DFT results

Cs3AgAuI (C2/c) by HSE → formation energy referenced to the C2/c phases of Cs3Au2I and Cs3Ag2I 1.161 meV/atom